- In₅Br₃I₂ (C2/m, No. 12): PBEsol electron band mass 0.22 mₑ
- Rb₂LaAgI₆ (P3̄m1, No. 164): r2SCAN electron band mass 1.04 mₑ
- Rb₆OTe₂ (P3̄m1, No. 164): AK13 (remark: doubtful) electron band mass 0.45 mₑ
- Rb2AuI (P4/mmm): BEEF-vdW electron band mass 0.44 mₑ